Simulation summary

Formula & Symmetry & Method & Result \\
\hline
cesium copper zirconium sulfide Cs₂Cu₂ZrS₄ & #21 & r2SCAN+rVV10 & electron density of states mass 0.65 m_e; effective density of conduction states at 300 K 1.3e+19 per cm³; distance to the next conduction band 0.47 eV; hole mass 4.4 m_e; hole density of states mass 6.2 m_e; effective density of valence states at 300 K 3.8e+20 per cm³ \\
HgCl2 & Pnma & r2SCAN+rVV10 & electron density of states mass 0.58 m_e; effective density of conduction states at 300 K 1.1e+19 per cm³; distance to the next conduction band 0.80 eV; hole mass 1.8 m_e; hole density of states mass 1.8 m_e; effective density of valence states at 300 K 6.2e+19 per cm³ \\
barium manganese nitride Ba₂MnN₃ & #64 & r2SCAN & electron density of states mass 2.3 m_e; effective density of conduction states at 300 K 8.6e+19 per cm³; distance to the next conduction band of its spin 0.00 eV; hole mass 1.3 m_e; hole density of states mass 1.5 m_e; effective density of valence states at 300 K 4.8e+19 per cm³ \\
niobium platinum germanide Nb₄Pt₅Ge₅ & #82 & r2SCAN & electron density of states mass 0.95 m_e; effective density of conduction states at 300 K 2.3e+19 per cm³; distance to the next conduction band 0.35 eV; hole mass 2.0 m_e; hole density of states mass 4.4 m_e; effective density of valence states at 300 K 2.3e+20 per cm³ \\
MnGa₂Se₃S & #1 & r2SCAN & electron density of states mass 0.58 m_e; effective density of conduction states at 300 K 1.1e+19 per cm³; distance to the next conduction band of its spin 0.09 eV; hole mass 1.6 m_e; hole density of states mass 2.5 m_e; effective density of valence states at 300 K 9.8e+19 per cm³ \\
Cr₃W(PO₄)₆ & #1 & r2SCAN+U & electron density of states mass 5.5 m_e; effective density of conduction states at 300 K 3.2e+20 per cm³; distance to the next conduction band of its spin 0.01 eV; distance to the conduction bottom of the other spin 1.92 eV; hole mass 14 m_e; hole density of states mass 7.5 m_e \\
KAgBr4 & C2/c & r2SCAN+rVV10 & electron density of states mass 4.9 m_e; effective density of conduction states at 300 K 2.7e+20 per cm³; distance to the next conduction band 0.00 eV; hole mass 2.5 m_e; hole density of states mass 7.2 m_e; effective density of valence states at 300 K 4.8e+20 per cm³ \\
C₁₀H₁₁ClO₃ & #9 & r2SCAN+rVV10 & electron density of states mass 12 m_e; effective density of conduction states at 300 K 1e+21 per cm³; distance to the next conduction band 0.00 eV; hole mass 10 m_e; hole density of states mass 13 m_e; effective density of valence states at 300 K 1.2e+21 per cm³ \\
Li2AcRhH8 & P-3m1 & r2SCAN & electron density of states mass 1.1 m_e; effective density of conduction states at 300 K 2.8e+19 per cm³; distance to the next conduction band 1.74 eV; hole mass 0.67 m_e; hole density of states mass 0.90 m_e; effective density of valence states at 300 K 2.2e+19 per cm³ \\
C₁₂H₂₄MnN₁₀O₁₀ & #2 & r2SCAN+rVV10 & electron density of states mass 12 m_e; effective density of conduction states at 300 K 1.1e+21 per cm³; distance to the next conduction band of its spin 0.26 eV; distance to the conduction bottom of the other spin 0.00 eV; hole density of states mass 9.6 m_e; effective density of valence states at 300 K 7.5e+20 per cm³ \\
C14H22O4 & P21 & r2SCAN+rVV10 & electron density of states mass 3.1 m_e; effective density of conduction states at 300 K 1.4e+20 per cm³; distance to the next conduction band 0.03 eV; hole mass 17 m_e; hole density of states mass 15 m_e; effective density of valence states at 300 K 1.5e+21 per cm³ \\
NaVO(PO₄) & #14 & r2SCAN+U & electron density of states mass 7.8 m_e; effective density of conduction states at 300 K 5.5e+20 per cm³; distance to the next conduction band of its spin 0.00 eV; hole mass 5.1 m_e; hole density of states mass 11 m_e; effective density of valence states at 300 K 8.9e+20 per cm³ \\